First-principles data

MACE-MPA-0 (machine-learned potential) predicts that tetragonal Sr$_4$Ni$_2$Pt$_6$Si$_7$Ge [No. 121] has a ΔH$_f$ of -0.82 eV atom⁻¹.

GGA-PBEsol gives Rh4Co5 [I4/mmm] a ΔH$_f$ of 0.08 eV atom⁻¹.

HSE06 hybrid DFT gives K2SCl6 [Fm-3m] a ΔH$_f$ of -0.96 eV atom⁻¹.

r²SCAN+SOC gives monoclinic Hf$_7$ZrSi$_2$C$_4$ [No. 8] (remark: doubtful: it includes the strain energy of another functional's geometry) a ΔH$_f$ of -0.92 eV atom⁻¹.